First-principles data

r²SCAN run on Nb3B2 (#127), Al at an interstitial site (Al(i)) finished: ΔM_tot of the cell on adding one Al atom = 0.00 μ_B